a Ga vacancy with added 2 H near the interface of SiO2 on the polar faces of GaN, 3.3 Å into the GaN from interface 1, the Ga face, (0001), of GaN against SiO2 by r2SCAN (remark: one site in one model; not checked against measurements) => E<sub>pass</sub> (vs. H<sub>2</sub> molecules, E<sub>F</sub> at GaN midgap, exothermic if negative) -4.86 eV
B on Ge's site with added H near the interface of GeO2 on Ge(001), 3.6 Å into the Ge from interface 1 by HSE06 (remark: one site in one model; not checked against measurements) => passivation reaction energy referenced to molecular H<sub>2</sub> (E<sub>F</sub> at Ge mid-gap, negative = exothermic) 0.58 eV
a Si vacancy with added 2 H near the interface of HfSiO4 on Si(001), 3.1 Å into the Si from interface 1, the upper (001) face of Si against HfSiO4 by r2SCAN (remark: one site in one model; includes a wider rearrangement of the stack; the defect moves or rebonds away from this site; not checked against measurements) => passivation reaction energy referenced to molecular H<sub>2</sub> (E<sub>F</sub> at Si mid-gap, negative = exothermic) -0.41 eV
O vacancy with added H near the amorphous HfO<sub>2</sub>/amorphous InGaZnO<sub>4</sub> interface, distance from interface 1 into the amorphous InGaZnO<sub>4</sub>: 6.3 Å by HSE06 (remark: one site in one model; a nearby site is lower; a lower state of another sort isn't counted; a lower structure may be missing; the passivant doesn't stay bonded at the defect; includes a wider rearrangement of the stack; its depth differs with its charge; not checked against measurements) => energy change on passivation, atoms exchanged with H<sub>2</sub> molecules, Fermi level at midgap of amorphous InGaZnO<sub>4</sub> (negative if exothermic) -1.85 eV
N on Si's site with added H near the interface of pseudomorphic Si0.75Ge0.25 on Si(001), in the silicon, 0.3 Å away from interface 1 by HSE06 (remark: one site in one model; not checked against measurements) => E<sub>pass</sub> (vs. H<sub>2</sub> molecules, E<sub>F</sub> at Si<sub>0.75</sub>Ge<sub>0.25</sub> midgap, exothermic if negative) -0.68 eV
an O vacancy with added H near the interface of orthorhombic Hf0.5Zr0.5O2(100) on amorphous Al2O3, 0.0 Å into the amorphous Al2O3 from interface 1 by HSE06 (remark: one site in one model; a lower structure may be missing; the passivant doesn't stay bonded at the defect; its depth differs with its charge; not checked against measurements) => passivation reaction energy with H<sub>2</sub> molecules as atom reservoir (exothermic if negative), Fermi level at midgap of orthorhombic Hf<sub>0.5</sub>Zr<sub>0.5</sub>O<sub>2</sub> -0.80 eV